First-principles data

r2SCAN gives Ag5ZnAl2 (Pbam) a mean Bader effective charge QB of Ag of -0.51 e, a mean Bader effective charge QB of Zn of 0.32 e and a mean Bader effective charge QB of Al of 1.12 e.
r2SCAN+rVV10 gives monoclinic LiBa2GaS4 (P21/m, #11) a mean Bader effective charge QB of Li of 0.88 e, a mean Bader effective charge QB of Ba of 1.50 e, a mean Bader effective charge QB of Ga of 1.30 e and a mean Bader effective charge QB of S of -1.30 e.
r2SCAN predicts that triclinic Ru2Ga13 (P-1, #2) has a mean Bader effective charge QB of Ru of -0.78 e and a mean Bader effective charge QB of Ga of 0.12 e.
r2SCAN+U gives orthorhombic CoReO4 (Cmmm, #65) a mean Bader effective charge QB of Co of 1.51 e, a mean Bader effective charge QB of Re of 2.84 e and a mean Bader effective charge QB of O of -1.09 e.